carbon substituted for silicon at the (113) twin boundary in C54-structured TiSi2, one solute atom per 0.72 nm², with a the shortest axis and c the longest by r²SCAN (remark: not checked against measurements; the solute relaxes over 1 Å off that site) → segregation energy from a substitutional site in bulk TiSi2 (negative if bound) (most stable site) -1.82 eV
Al substituting for Ti at the coincidence interface of C54 TiSi2(001) with Ru(0001), one solute atom per 0.79 nm², matched at 1:3 surface cells, rotated by 29.9°, Ru strained by 2% and 1.4%, with a the shortest axis and c the longest by GGA-PBEsol (remark: not checked against measurements; an idealized interface, with no sites tried inside the Ru) → segregation energy from a substitutional site in bulk TiSi2 (negative if bound) (most stable site) -1.77 eV